DFT results

r2SCAN predicts that an isolated sheet of Sb$_2$S$_2$Te [No. 160] (2-layer stack) has a mean electron mass of 0.18 m_e.
r2SCAN+rVV10 predicts that CdGeTeO6 [P312] has a mean electron mass of 0.28 m_e.